Calculated properties

1. HfO₂ with the monoclinic P21/c structure, Nd acceptors on 6.25% of the cation sublattice, O-site vacancies (1.56%) providing charge compensation, zero external stress, random alloy modelled by one Hf₃₀Nd₂O₆₃ SQS: r2SCAN+rVV10 density (ρ) 9.935 g/cc, effective IR-active phonon frequency 335 cm⁻¹
2. polar orthorhombic (Pca21) Hf₀.₇₅Zr₀.₂₅O₂ with La on 6.25% of the cation sites and compensating vacancies on 1.56% of the O sites, zero external stress, random alloy modelled by one Hf₂₃Zr₇La₂O₆₃ SQS: r2SCAN+rVV10 density (ρ) 9.212 g/cc, effective IR-active phonon frequency 297 cm⁻¹
3. Ce-doped polar orthorhombic HfO₂ (Pca2₁) with Ce on 6.25% of cation sites, (001) film, equibiaxial strain 0%, one SQS realization, cell contents Hf₃₀Ce₂O₆₄: r2SCAN+rVV10 density (ρ) 10.281 g/cc, effective IR-active phonon frequency 303 cm⁻¹
4. lithium aluminide (LiAl) (Fd3̄m, cubic), randomly distributed Li vacancies, defect-to-lattice-site ratio 6.2:100, corresponding to 12% of the lithium positions: PBEsol D_calc 1.77 g/cc, volume dilatation referred to a perfect lattice of as many sites (uncertain by no less than 0.5 percentage points) -2.4 %
5. tetragonal (P42/nmc) HfO₂:Sr with Sr at a cation-site fraction of 3.12% and compensating V_O at an O-site fraction of 1.56%, +3% biaxial strain relative to the polar phase's (111) plane, lowest-energy orientation for this phase, one Hf₃₁SrO₆₃ SQS cell: r2SCAN+rVV10 (remark: the tetragonal cell is distorted, and is tetragonal only on average) density (ρ) 10.055 g/cc, effective IR-active phonon frequency 269 cm⁻¹
6. Hf₀.₅Zr₀.₅O₂ with the monoclinic P21/c structure, Y acceptors on 12.5% of the cation sublattice, O-site vacancies (3.12%) providing charge compensation, -2% biaxial strain relative to the polar phase's (001) plane, lowest-energy orientation for this phase, one Hf₁₄Zr₁₄Y₄O₆₂ SQS cell: r2SCAN+rVV10 density (ρ) 7.758 g/cc, effective IR-active phonon frequency 355 cm⁻¹
7. Hf₀.₅Zr₀.₅O₂ with the monoclinic P21/c structure, Sc acceptors on 6.25% of the cation sublattice, O-site vacancies (1.56%) providing charge compensation, 0% biaxial strain relative to the polar phase's (001) plane, lowest-energy orientation for this phase, one Hf₁₅Zr₁₅Sc₂O₆₃ SQS cell: r2SCAN+rVV10 density (ρ) 7.759 g/cc, effective IR-active phonon frequency 350 cm⁻¹
8. tetragonal (P42/nmc) HfO₂:Sm with Sm at a cation-site fraction of 18.8% and compensating V_O at an O-site fraction of 4.69%, zero external stress, random alloy modelled by one Hf₂₆Sm₆O₆₁ SQS: r2SCAN+rVV10 (remark: the tetragonal cell is distorted, and is tetragonal only on average; nearer to cubic than to tetragonal) density (ρ) 9.937 g/cc
9. monoclinic (P21/c) HfO2 with Si on 3.12% of the cation sites and uncompensated vacancies on 1.56% of the O sites, stress-free, one quasi-random Hf31SiO63 cell: r2SCAN+rVV10 density (ρ) 9.920 g/cc, effective IR-active phonon frequency 347 cm⁻¹
10. solid In(Me)3, crystal of discrete molecules packed in P42/n, 8 f.u. in the primitive cell: rev-vdW-DF2 (remark: the crystal has an imaginary mode) D_calc 2.010 g/cc, lattice constant a 12.924 Å, lattice constant c 6.328 Å, lowest optical phonon frequency ω_opt(Γ) 9 cm⁻¹
11. P42/nmc-phase HfO₂ with 6.25% Al and 6.25% Sc cation substitution, compensated by vacancies on 3.12% of the O sites, zero external stress, random alloy modelled by one Hf₂₈Al₂Sc₂O₆₂ SQS: r2SCAN+rVV10 (remark: the tetragonal cell is distorted, and is tetragonal only on average) density (ρ) 9.727 g/cc, effective IR-active phonon frequency 263 cm⁻¹
12. solid Zr(C5H5)2(CH6B)2 (CH6B has SMILES [BH3-]C), molecular crystal, space group Pna21, 4 formula units per primitive cell: rev-vdW-DF2 D_calc 1.434 g/cc, shortest lattice parameter 9.245 angstrom, second-shortest cell length 9.263 angstrom, longest lattice parameter 15.099 angstrom